Calculated properties

Formula; Case; Functional; Remark; Result
solid BiNi(thd)2(hfac)3; molecular crystal, space group P21/c, 4 formula units per primitive cell, an ordered model of a disordered crystal; r²SCAN-D4//rev-vdW-DF2; the same calculation in rev-vdW-DF2 missed its lab check on differences between like compounds; "electronic energy change on sublimation (no vibrational terms) 175.0 kJ/mol; heat of sublimation at 298 K (approximated as static energy − 2RT) 170.0 kJ/mol; van der Waals (D4) contribution to the static-lattice sublimation energy 118.9 kJ/mol"
solid Eu(C2H12B2N)3(thf) (C2H12B2N has SMILES [BH3-][N+]([BH3-])(C)C); molecular crystal, space group Pca21, 8 formula units per primitive cell, an ordered model of a disordered crystal; PBE0-D4//rev-vdW-DF2; the same calculation in rev-vdW-DF2 missed its lab check on differences between like compounds; "electronic energy change on sublimation (no vibrational terms) 115.7 kJ/mol; heat of sublimation at 298 K (approximated as static energy − 2RT) 110.7 kJ/mol; van der Waals (D4) contribution to the static-lattice sublimation energy 122.3 kJ/mol"
BNH₃F₃(s); molecular solid, SG Pbca, 8 f.u./cell; rev-vdW-DF2; "this method missed its lab check on differences between like compounds; the molecule's bonding changes as it leaves the crystal; this functional's sublimation energies depend on the pseudopotentials"; "electronic energy change on sublimation (no vibrational terms) 121.3 kJ/mol; ΔH_subl at T = 298 K 115.2 kJ/mol; static sublimation energy without molecular relaxation 136.0 kJ/mol; energy change on relaxing an isolated molecule from its crystal geometry -14.7 kJ/mol"
sublimation 1/2 In2(C7H16NO2)2(Me)4(s) → InC9H22NO2(g) (C7H16NO2 has SMILES COCCNCC(C)(C)[O-]); hypothetical molecular crystal built by substitution into the Al analogue's structure, P-1, 2 f.u. per primitive cell; PBE0-D4//rev-vdW-DF2; the same calculation in rev-vdW-DF2 missed its lab check on differences between like compounds; "electronic energy change on sublimation (no vibrational terms) 132.0 kJ/mol; heat of sublimation at 298 K (approximated as static energy − 2RT) 127.0 kJ/mol"
the sublimation Al2(CH2SiMe3)4(OSiMe3)2(s) → Al2(CH2SiMe3)4(OSiMe3)2(g) (CH2SiMe3 has SMILES C[Si](C)(C)[CH2-]); molecular crystal, space group P-1, 2 formula units per primitive cell, hypothetical packing copied from the In analogue; rev-vdW-DF2; "this method missed its lab check on differences between like compounds; this functional's sublimation energies depend on the pseudopotentials"; "electronic energy change on sublimation (no vibrational terms) 162.5 kJ/mol; heat of sublimation at 298 K (approximated as static energy − 2RT) 157.5 kJ/mol; static sublimation energy without molecular relaxation 169.9 kJ/mol; energy change on relaxing an isolated molecule from its crystal geometry -7.4 kJ/mol"
sublimation Al2(C6H15OSi)4H2(s) → Al2(C6H15OSi)4H2(g) (C6H15OSi has SMILES CC(C)(C)[Si](C)(C)[O-]); molecular crystal, space group Pbcn, 4 formula units per primitive cell; r²SCAN-D4//rev-vdW-DF2; the same calculation in rev-vdW-DF2 missed its lab check on differences between like compounds; "electronic energy change on sublimation (no vibrational terms) 137.2 kJ/mol; heat of sublimation at 298 K (approximated as static energy − 2RT) 132.2 kJ/mol; van der Waals (D4) contribution to the static-lattice sublimation energy 102.8 kJ/mol"
solid C8H18S2Te (SMILES CC(C)(C)S[Te]SC(C)(C)C); molecular crystal, space group C2/c, 2 formula units per primitive cell; r²SCAN-D4//rev-vdW-DF2; the same calculation in rev-vdW-DF2 missed its lab check on differences between like compounds; "electronic energy change on sublimation (no vibrational terms) 90.7 kJ/mol; ΔH_subl at T = 298 K 86.2 kJ/mol; van der Waals (D4) contribution to the static-lattice sublimation energy 59.1 kJ/mol"
solid Gd(hmds)(C5Me5)2; hypothetical molecular crystal built by substitution into the La analogue's structure, P-3, 6 f.u. per primitive cell; r²SCAN+rVV10//rev-vdW-DF2; the same calculation in rev-vdW-DF2 missed its lab check on differences between like compounds; "electronic energy change on sublimation (no vibrational terms) 152.3 kJ/mol; heat of sublimation at 298 K (approximated as static energy − 2RT) 147.3 kJ/mol"
solid C6H18Cl2NSbSi2 (SMILES C[Si](C)(C)[N]([Sb]([Cl])[Cl])[Si](C)(C)C); molecular lattice, space group P32, primitive-cell Z = 9; r²SCAN+rVV10//rev-vdW-DF2; the same calculation in rev-vdW-DF2 missed its lab check on differences between like compounds; "electronic energy change on sublimation (no vibrational terms) 104.5 kJ/mol; heat of sublimation at 298 K (approximated as static energy − 2RT) 99.6 kJ/mol"
solid Fe(C17H31Si)2 (C17H31Si has SMILES CC(C)[Si]([C-]1C=CC(C)(C)C=C1)(C(C)C)C(C)C); molecular crystal in the P-1 structure, primitive cell of 2 formula units; PBE0-D4//rev-vdW-DF2; the same calculation in rev-vdW-DF2 missed its lab check on differences between like compounds; "electronic energy change on sublimation (no vibrational terms) 136.0 kJ/mol; heat of sublimation at 298 K (approximated as static energy − 2RT) 131.1 kJ/mol; van der Waals (D4) contribution to the static-lattice sublimation energy 167.7 kJ/mol"